With HSE06 ΔSCF on r2SCAN geometries, we obtain for a Zn atom (neighbours O at 1.89, 1.91, 2.16 and 2.36 Å; H at 1.88 Å; nearest metal In at 3.17 Å; 1.86 Å from the defect) at an O vacancy holding one H (charge +1; as H on metal; the missing O was bonded to 1 In and 3 Zn; nearest metals Zn at 1.9 Å, In at 1.9 Å, Zn at 2.1 Å, Zn at 2.6 Å and Zn at 3.3 Å) in amorphous oxide of In and Zn in the atomic ratio 1:1 (remark: not checked against measurements; a learned potential made the glass; without the cell's charged background, about 0.2 eV higher per unit of positive charge) a XPS chemical shift ΔE_b of the Zn 2p level relative to its mean in the defect-free film of 0.24 eV. Calculations on the reaction RhCp(CO)2* → Rh(cyclo[CCHCHCHCH])(CO)2* + H* on Rh(211) with harmonic transition-state theory on optB88-vdW//rev-vdW-DF2 (remark: the same calculation in rev-vdW-DF2 missed its lab check on barriers; a bond is so stretched that an adsorbate may be little more than its pieces; the barrier may be too low, as DFT didn't follow the whole path; it probably has a faster way to split) yield a log₁₀ of the forward rate constant k_f (s⁻¹) at 200 °C of 8.0, a log₁₀ of the forward rate constant k_f (s⁻¹) at 300 °C of 8.9 and a log₁₀ of the forward rate constant k_f (s⁻¹) at 400 °C of 9.5. Calculations on the aqueous half-reaction [VOF3(H2O)2] + e⁻ ⇌ [VOF3(H2O)]⁻ + H2O with ωB97M-V/SMD//B3LYP-D4 with 12 explicit outer waters (remark: the method's mean absolute error on like measurements is 0.19 V) yield an E⁰ vs. standard hydrogen electrode of 1.26 V. Calculations on the Si-terminated TiSi(210) slab with CH₂NH adsorbed (bulk axes b < c < a) with rev-vdW-DF2 (remark: this method missed its lab check on binding energies) yield a harmonic ΔG_ads at 200 °C, 10 Pa of -0.35 eV, a harmonic ΔG_ads at 300 °C, 10 Pa of -0.07 eV and a harmonic ΔG_ads at 400 °C, 10 Pa of 0.20 eV. Calculations on an O vacancy with added F near the interface of amorphous HfO2 on amorphous InGaZnO4 (6.3 Å into the amorphous InGaZnO4 from interface 1) with HISS (remark: one site in one model; shallow levels aren't counted) yield a Fermi-level-independent charge state in the band gap of amorphous InGaZnO₄ of 1 e. With r2SCAN+rVV10, we obtain for the reaction C2H5O* + H2 → C2H6O + H* at a full inhibitor layer of iodoethane (bound by EtI + H* → C2H5* + HI; 4.5 per nm²) on a-Al₂O₃ slab with 7.2 surface OH per nm² (1.11 nm² supercell) (remark: one patch of a glass that a learned potential made; the slab has a lower form) a H–Al bond length of the newly formed bond in the product of 1.75 Å. With LAK on r2SCAN geometries, we obtain for an O atom (bonded to 1 In and 2 Zn; 3.78 Å from the defect) at interstitial H (charge +1; as a hydroxyl; nearest metals Zn at 2.5 Å, Zn at 2.5 Å, In at 2.8 Å, Zn at 3.4 Å and In at 3.5 Å) in amorphous InGaZnO4 of low density (5.53 g/cm³) (remark: such values missed their lab check; a learned potential made the glass) a C_Q (e²qQ/h) of ¹⁷O of 4.35 MHz. With transition-state theory on optB88-vdW//r2SCAN+rVV10, we obtain for methoxo(methyl)bis(methylcyclopentadienyl)hafnium adsorbed on a full inhibitor layer of butanethiol (bound by BuSH → C4H9* + S* + ½ H2; 2.7 per nm²) on bare W(110) (1.48 nm² cell, gas at 10 Pa) (remark: not checked against measurements; with estimated vibrations) a log10 θ_eq of the intact molecule at 250 °C, neglecting reactions of -4.9. With RPBE//rev-vdW-DF2, we obtain for the reaction AlH(N(CH3)2)2* → AlH(N(CH3)2)* + N(CH3)2* on Al-terminated θ-CuAl2(001) a barrier height from the adsorbed reactant to the transition state of 0.42 eV and an apparent activation energy relative to the gas-phase reactant of -0.85 eV. Calculations on the initial uptake of bis(ethylcyclopentadienyl)ruthenium after the inhibitor (dimethylamino)trimethylsilane (100 Pa; a layer with a one-molecule gap in each cell wherever it stays, which leaves SiOCH with none) on Ru(0001), with a full layer of H in fcc hollows versus methylated amorphous SiO2 (a model of SiOCH), with 2.8 Si-CH3 and 1.4 OH per nm² (precursor partial pressure 10 Pa) with transition-state theory on optB88-vdW//r2SCAN+rVV10 (no better than guessing on published processes) (remark: r2SCAN+rVV10 missed its lab check on sticking probabilities; first steps on ideal surfaces, not a film's selectivity; one patch of a glass that a learned potential made; the limits are for a further step that takes 1 s or no time; the slab may have a lower form; this approach missed its lab check on selectivity; uptake on H-covered Ru may be too high; uptake on SiOCH may be too high) yield a lower limit of log10 of the uptake rate on H-covered Ru over that on SiOCH (150 °C) of 0.9 and a upper limit of log10 of the uptake rate on H-covered Ru over that on SiOCH (150 °C) of 4.6. With ωB97M-V//ωB97X-D3(BJ), we obtain for the unimolecular decomposition RuBr₂(CO)₃⁻ → CO + RuBr₂(CO)₂⁻ in vacuum (remark: not checked against measurements) a reaction energy for dissociation at 0 K of 0.81 eV. Calculations on HfO₂ in space group Pca2₁ (No. 29) (biaxial strain +1% in the (011) film plane, domain-wall-free polarization switching through the t-phase) with LDA (remark: the same calculation in r2SCAN+rVV10 missed its lab check; the tetragonal structure is no minimum here, so the path may pass by others; real films switch at far lower fields) yield a homogeneous-switching coercive field from the path's steepest slope, forward of 18.4 MV/cm and a backward intrinsic coercive field (maximum-slope estimate from the switching path) of 18.4 MV/cm. With LDA, we obtain for polar orthorhombic (Pca21) Hf0.5Zr0.5O2 with La on 6.25% of the cation sites and Ta on 6.25% of the cation sites ((001) film at -2% biaxial strain, one quasi-random Hf14Zr14La2Ta2O64 cell, single domain, axis 1 the long one and 3 along the polarization as counted from fluorite) (remark: not checked against measurements) an elastic modulus C44 of 87 GPa, an elastic modulus C55 of 95 GPa and an elastic modulus C66 of 142 GPa. With r²SCAN, we obtain for an O atom (bonded to 2 In and 2 Zn; 3.84 Å from the defect) at interstitial H (charge -1; as a hydroxyl; nearest metals Ga at 2.5 Å, In at 2.6 Å, In at 2.7 Å, Ga at 2.8 Å and In at 3.1 Å) in amorphous mixed oxide of indium, gallium and zinc in the atomic proportions 4:1:1 (remark: not checked against measurements; a learned potential made the glass; metals trap two of the electrons, and in HSE06 such forms are almost never as stable as charge +1; includes a lasting rearrangement of the glass; without the cell's charged background, about 0.2 eV higher per unit of positive charge; with the core hole its sign may differ) a ΔE_B(O 1s, initial state) with respect to the pristine-film O average of 0.06 eV and an initial-state ΔBE(O 1s) vs. the same atom without the defect of 0.14 eV. With r²SCAN, we obtain for Ag_W substitutional defect in amorphous W₂N (average over sites) (remark: not checked against measurements; a learned potential made the glass) an E_sub with μ_Ag and μ_W set to the bulk elements of 1.41 eV. With r²SCAN, we obtain for H at the symmetric tilt GB in hcp Ru with boundary plane (101̄3) and tilt axis [12̄10] (solute in interstitial positions, 4.5 per nm² of boundary area) a shortest H-Ru contact of 1.92 Å, a net Bader charge of the H solute atom of -0.20 e and a solute-induced expansion normal to the boundary (relative to the clean boundary) of 0.05 Å. With RPBE, we obtain for SiH₄ adsorbate on a clean TiC(100) substrate (coverage 0.82 per nm², reacted: split into SiH3 (on C and Ti) and H (on C), 1 Si-H bond opened) (remark: the same calculation in r2SCAN+rVV10 missed its lab check; other products may be lower) a reaction energy for chemisorption from the gas, with reaction at the surface (negative = exothermic) of -1.15 eV. With transition-state theory on optB88-vdW//r2SCAN+rVV10, we obtain for Mo(CO)6 adsorbed on a full inhibitor layer of pivalic acid (bound by tBuCOOH → C5H9O* + O* + ½ H2; 2.6 per nm²), less one molecule per cell, on bare Mo(110) (1.54 nm² cell, gas at 10 Pa) (remark: not checked against measurements; with estimated vibrations) a log10 θ_eq of the intact molecule at 250 °C, neglecting reactions of -6.3. Calculations on the (110) surface of PtAl₂ in the fluorite structure after adsorption of one F atom per simulation cell (in-plane cell area 148 Å²) with PBEsol + Boltzmann transport (remark: the same calculation in r2SCAN missed its lab check on pure metals) yield a surface diffuseness 1 − p (0 = fully specular) of 0.450, a resistivity increase due to surface scattering times film thickness, per surface, for thick films, averaged over the direction of current flow of 6.52 μΩ cm nm, a (ρ_film − ρ_0)·t/2 for a thick film with two identical surfaces, j ∥ [11̄0] of 5.53 μΩ cm nm, a (ρ_film − ρ_0)·t/2 for a thick film with two identical surfaces, j ∥ [001] of 7.53 μΩ cm nm, a σ_diff per defect of 13.6 Å² and a defect-induced increase in the resistivity-thickness product, scaled to a defect density of 1 nm⁻² of 1.98 μΩ cm nm. With LAK on r2SCAN geometries, we obtain for rhombohedral (R3m) InGaZnO₄ in which 6.25% of the In is replaced by Hf ([Hf] = 7.7×10²⁰ cm⁻³) (crystal with Ga and Zn in separate layers, periodic array of neutral dopants, at the undoped r2SCAN lattice, site symmetry 3m, no spin-orbit coupling) (remark: not checked against measurements; another form is close in energy, and other methods may prefer it) an E_F − E_C (undoped host with the same number of electrons in jellium) of 0.973 eV. With ωB97X-D3(BJ), we obtain for gaseous ZnEtF⁻ (doublet, anion of: ethylfluorozinc) (remark: the ion is at best metastable) a center-to-ligand Zn-C separation of 2.046 Å, a Zn–F distance of 1.892 Å and a ∠C–Zn–F of 119 degrees. With PBEsol, we obtain for polar orthorhombic (Pca21) Hf0.5Zr0.5O2 with Be on 3.12% of the cation sites and compensating vacancies on 1.56% of the O sites ((111) film at -2% biaxial strain, one quasi-random Zr16Hf15BeO63 cell, single domain, axis 1 the long one and 3 along the polarization as counted from fluorite) (remark: not checked against measurements) an elastic modulus C11 of 391 GPa, an elastic modulus C22 of 382 GPa, an elastic modulus C33 of 369 GPa, an elastic modulus C23 of 135 GPa, an elastic modulus C13 of 129 GPa and an elastic modulus C12 of 161 GPa. Calculations on the gas-phase reaction Y(nacnac)3 → Y(nacnac)2 + nacnac (nacnac: N,N'-dimethyl-2,4-pentanediiminato) with PBE0-D3(BJ) yield a shortest Y-N bond length to the leaving ligand in the reactant of 2.364 Å, a longest Y-N(leaving ligand) distance in the reactant geometry of 2.387 Å, an overall Wiberg-Mayer bond order between the leaving ligand and the rest of the complex of 0.84, a q_Bader(leaving ligand) in the reactant of -0.75 e and a non-ZPE-corrected dissociation energy to fragments in their unrelaxed geometries of 536 kJ mol⁻¹. With r2SCAN+rVV10, we obtain for Al₀.₈₃Sc₀.₁₇N (wurtzite), Lu content 12.5% of cation sites (zero stress, one Al₃₄Sc₈Lu₆N₄₈ special quasirandom structure (SQS), single-domain) (remark: not checked against measurements) an elastic modulus C11 of 306 GPa, an elastic modulus C12 of 150 GPa, an elastic modulus C13 of 130 GPa, an elastic modulus C33 of 229 GPa and an elastic modulus C44 of 101 GPa.